{"compound": "Ir adatom on a free-standing 1H-TaS₂ monolayer containing a single top-layer S vacancy", "system": "where it lands from above", "method": "rev-vdW-DF2", "remark": "the same calculation in r2SCAN+rVV10 missed its lab check", "z (mid-plane of the sheet = 0) [Å]": 1.57}
{"compound": "one Fe atom on free-standing monolayer 1T-PtSe2 with one Pt vacancy", "system": "where it lands from below", "method": "r2SCAN+rVV10", "remark": "this method missed its lab check; the atom pulls one of the sheet's from its place", "z (mid-plane of the sheet = 0) [Å]": -1.21}
{"compound": "one molybdenum atom on free-standing monolayer 1H-WSe₂ with a vacancy of one tungsten and three of its selenium neighbours (cut from the upper face)", "system": "at the transition state for passing through", "method": "r2SCAN+rVV10", "z (mid-plane of the sheet = 0) [Å]": -0.70, "QTAIM charge of Mo [e]": 0.68, "Hirshfeld spin moment of Mo [μB]": 0.39, "net magnetic moment (spin) [μB]": 0, "shortest Mo–Se distance d_min [Å]": 2.44, "shortest Mo–W distance d_min [Å]": 2.55}
{"compound": "one iron atom on an unsupported GaS monolayer with one sulfur vacancy on the upper side", "system": "at the transition state for passing through", "method": "r2SCAN+rVV10", "z (mid-plane of the sheet = 0) [Å]": -1.28, "QTAIM charge of Fe [e]": 0.50, "Hirshfeld spin moment of Fe [μB]": 2.29, "net magnetic moment (spin) [μB]": 2, "shortest Fe–Ga distance d_min [Å]": 2.31, "shortest Fe–S distance d_min [Å]": 2.38}
{"compound": "Ni adatom on free-standing O-doped 1H-WS₂ monolayer (one upper-face S replaced by O)", "system": "where it lands from below", "method": "r2SCAN+rVV10", "remark": "this method missed its lab check", "z (mid-plane of the sheet = 0) [Å]": -2.52}
{"compound": "one Sb atom on free-standing monolayer 1T-PtS2 with one S vacancy in the upper face", "system": "where it lands from below", "method": "r2SCAN+rVV10", "remark": "this method missed its lab check", "z (mid-plane of the sheet = 0) [Å]": -2.46}
{"compound": "single Sb atom on freestanding 1H-WSe₂ monolayer with two adjacent Se vacancies in the top Se layer", "system": "where it lands from above", "method": "r2SCAN+rVV10", "remark": "this method missed its lab check", "z (mid-plane of the sheet = 0) [Å]": 2.00}
{"compound": "lone Co atom on a substrate-free h-BN monolayer having a single vacancy at an N site", "system": "where it lands from below", "method": "r2SCAN+rVV10", "remark": "this method missed its lab check", "z (mid-plane of the sheet = 0) [Å]": -1.27}
{"compound": "isolated Fe atom on substrate-free single-layer h-BN with a 21.8° misorientation tilt boundary of pentagons and heptagons having homonuclear N-N bonds", "system": "at its deepest site", "method": "r2SCAN+rVV10", "z (mid-plane of the sheet = 0) [Å]": -1.82, "QTAIM charge of Fe [e]": 0.85, "Hirshfeld spin moment of Fe [μB]": 1.97, "net magnetic moment (spin) [μB]": 2, "shortest Fe–N distance d_min [Å]": 1.76}
{"compound": "isolated Li atom on substrate-free single-layer h-BN with a 21.8° misorientation tilt boundary of pentagons and heptagons having homonuclear B-B bonds", "system": "where it lands from below", "method": "r2SCAN+rVV10", "remark": "this method missed its lab check", "z (mid-plane of the sheet = 0) [Å]": -1.44}
{"compound": "Na adatom on a free-standing 1H-MoSe₂ monolayer containing a single top-layer Se vacancy", "system": "where it lands from above", "method": "r2SCAN+rVV10", "remark": "this method missed its lab check", "z (mid-plane of the sheet = 0) [Å]": 2.74}
{"compound": "one Xe atom on free-standing monolayer h-BN with a ten-atom hole (two fused rings) whose 8 rim atoms each carry one H", "system": "the relaxed defect's two sides differ, and one is called the upper, in its physisorption well on the way out below", "method": "r2SCAN+rVV10", "height above the sheet's mid-plane [Å]": -2.47, "lateral distance from the defect center [Å]": 0.29, "QTAIM charge of Xe [e]": 0.01, "shortest guest–sheet Xe–H distance [Å]": 3.26, "shortest guest–sheet Xe–B distance [Å]": 4.07, "maximum atomic displacement Δr_max within the membrane [Å]": 0.51}
{"compound": "Ca adatom on a free-standing 1H-MoSe₂ monolayer containing a single top-layer Se vacancy", "system": "where it lands from below", "method": "r2SCAN+rVV10", "remark": "this method missed its lab check", "z (mid-plane of the sheet = 0) [Å]": -3.46}
{"compound": "one Ru atom on free-standing monolayer 1H-WS2 with one S vacancy in the upper face", "system": "where it lands from below", "method": "r2SCAN+rVV10", "remark": "this method missed its lab check", "z (mid-plane of the sheet = 0) [Å]": -2.71}
{"compound": "Mg adatom on free-standing O-doped 1H-WSe₂ monolayer (one upper-face Se replaced by O)", "system": "where it lands from above", "method": "r2SCAN+rVV10", "remark": "this method missed its lab check", "z (mid-plane of the sheet = 0) [Å]": 3.15}
{"compound": "single Cu atom on freestanding 1H-WSe₂ monolayer with two adjacent Se vacancies in the top Se layer", "system": "where it lands from below", "method": "r2SCAN+rVV10", "remark": "this method missed its lab check", "z (mid-plane of the sheet = 0) [Å]": -2.77}
{"compound": "Cs adatom on a free-standing 1H-TaS₂ monolayer containing a single top-layer S vacancy", "system": "at the transition state for passing through", "method": "rev-vdW-DF2", "z (mid-plane of the sheet = 0) [Å]": -0.47, "QTAIM charge of Cs [e]": 0.65, "Hirshfeld spin moment of Cs [μB]": 0.00, "net magnetic moment (spin) [μB]": 0, "shortest Cs–S distance d_min [Å]": 2.89, "shortest Cs–Ta distance d_min [Å]": 3.19}
{"compound": "one Ni atom adsorbed on a freestanding 1H-MoS₂ monolayer bearing one upper-surface V_S, at 2% biaxial tension", "system": "where it lands from below", "method": "r2SCAN+rVV10", "remark": "this method missed its lab check", "z (mid-plane of the sheet = 0) [Å]": -2.46}
{"compound": "one Au atom on free-standing monolayer 1T-ZrS2 with one S vacancy in the upper face", "system": "where it lands from below", "method": "r2SCAN+rVV10", "remark": "this method missed its lab check", "z (mid-plane of the sheet = 0) [Å]": -1.23}
{"compound": "isolated Ti atom on substrate-free single-layer h-BN with a 21.8° misorientation tilt boundary of pentagons and heptagons having homonuclear N-N bonds", "system": "at the transition state for passing through", "method": "r2SCAN+rVV10", "remark": "a lower path may be missing; the highest hop lies on one face, not in the crossing", "z (mid-plane of the sheet = 0) [Å]": 2.17, "QTAIM charge of Ti [e]": 0.39, "Hirshfeld spin moment of Ti [μB]": 3.25, "net magnetic moment (spin) [μB]": 4, "shortest Ti–N distance d_min [Å]": 2.41, "shortest Ti–B distance d_min [Å]": 2.41}
{"compound": "one Ag atom on free-standing monolayer h-BN with a Stone-Wales defect", "system": "where it lands from below", "method": "r2SCAN+rVV10", "remark": "this method missed its lab check; the atom heals the defect", "z (mid-plane of the sheet = 0) [Å]": -2.74}
{"compound": "one Y atom on free-standing monolayer 1H-MoSe2 with one Se vacancy in the upper face", "system": "where it lands from above", "method": "r2SCAN+rVV10", "remark": "this method missed its lab check", "z (mid-plane of the sheet = 0) [Å]": 2.25}
{"compound": "Ta adatom on a free-standing 1H-WS₂ monolayer containing a single top-layer S vacancy", "system": "at the transition state for passing through", "method": "r2SCAN+rVV10", "z (mid-plane of the sheet = 0) [Å]": -1.46, "QTAIM charge of Ta [e]": 1.33, "Hirshfeld spin moment of Ta [μB]": 0.04, "net magnetic moment (spin) [μB]": 1, "shortest Ta–S distance d_min [Å]": 2.29, "shortest Ta–W distance d_min [Å]": 2.50}
{"compound": "one antimony atom on an unsupported InSe monolayer with one selenium vacancy on the upper side", "system": "where it lands from above", "method": "r2SCAN+rVV10", "remark": "this method missed its lab check", "z (mid-plane of the sheet = 0) [Å]": 2.57}